Computed values

crystal  space group  case  method  remark  result  experiment
Ga3PAs2  P3m1  -3% uniaxial strain along [1-100], other dimensions held  HSE06@PBE  -  computed minimum vertical band gap 1.534 eV  -
LiCo3C  Pm-3m  no spin  PBE  -  electronic DOS in a window of about ±0.2 eV centered on the Fermi energy 1.446 states/eV per atom; relative energy (reference: run with ferromagnetic initial moments) 39.34 meV per Co atom  -
TeMoN3F3  Cm  -  MS2  doubtful  orientationally averaged effective hole mass (harmonic average) 0.369 m0  -
Au4In3Sn  Pmm2  +1.5% biaxial strain in the (010) plane  PBE  doubtful: the k-mesh, or the interpolation on it, may be too coarse  electronic DOS in a window of about ±0.2 eV centered on the Fermi energy 0.317 states/eV per atom  -
K3VO4  I-42m  -  r2SCAN  doubtful  orientationally averaged effective hole mass (harmonic average) 5.603 m0  -
half-Heusler MgCuSb  F-43m  +1.5% biaxial strain in the (001) plane, other dimensions held  r2SCAN  -  computed bandgap energy 0.00 eV  -
Sn3Si3P8  P-6  at 2 GPa  PET-OMat-S (machine-learned potential)  -  V/N 24.6 Å3/atom  -
corderoite (Hg3S2Cl2)  I213  at 4 GPa  HSE06@PBE  -  computed bandgap energy 3.07 eV  Hg3S2Cl2 (I213) at ambient pressure: band gap = 2.56 eV (indirect)